Calculated properties

[transition-state theory on PBEsol] Mg monomer at an A step (square microfacet) on Pd(111) (remark: the same calculation in r2SCAN+rVV10 missed its lab check on barriers; only a scale, as the barrier is under 3 kT): terrace hopping rate per path at 100 °C = 2.6e+11 s⁻¹, terrace hopping rate per path at 250 °C = 5.2e+11 s⁻¹, terrace hopping rate per path at 400 °C = 7.6e+11 s⁻¹